DFT results

LuCo3Ni2 [P6/mmm], double counting: fixed, kelvin: 600 by PBEsol+DMFT at 600 K with a fixed double counting, paramagnetic -> computed paramagnetic-phase band gap from dynamical mean-field theory 0.0 eV, m*/m_DFT from DMFT 2.1, Sommerfeld coefficient γ per formula unit from DMFT 75.9 mJ/(mol K²), largest persistent on-site moment along one axis in the paramagnetic DMFT solution 0.7 Bohr magnetons, maximum DMFT instantaneous local moment √⟨m_z²⟩ 1.58 Bohr magnetons
Cs2Co2Se2Cl [I4/mmm], double counting: following, kelvin: 600 by PBEsol+DMFT at 600 K, paramagnetic -> computed paramagnetic-phase band gap from dynamical mean-field theory 0.0 eV, m*/m_DFT from DMFT 7.9, Sommerfeld coefficient γ per formula unit from DMFT 113.2 mJ/(mol K²), largest persistent on-site moment along one axis in the paramagnetic DMFT solution 2.0 Bohr magnetons, maximum DMFT instantaneous local moment √⟨m_z²⟩ 2.17 Bohr magnetons
AcMnGe [P4/nmm], double counting: fixed, kelvin: 600 by PBEsol+DMFT at 600 K with a fixed double counting, paramagnetic -> computed paramagnetic-phase band gap from dynamical mean-field theory 0.0 eV, largest persistent on-site moment along one axis in the paramagnetic DMFT solution 3.5 Bohr magnetons, maximum DMFT instantaneous local moment √⟨m_z²⟩ 3.67 Bohr magnetons
lithium copper oxide (LiCu3O4) [Cmmm], double counting: following, kelvin: 600 by PBEsol+DMFT at 600 K, paramagnetic -> computed paramagnetic-phase band gap from dynamical mean-field theory 0.0 eV, m*/m_DFT from DMFT 5.1, Sommerfeld coefficient γ per formula unit from DMFT 36.1 mJ/(mol K²), largest persistent on-site moment along one axis in the paramagnetic DMFT solution 0.6 Bohr magnetons, maximum DMFT instantaneous local moment √⟨m_z²⟩ 0.93 Bohr magnetons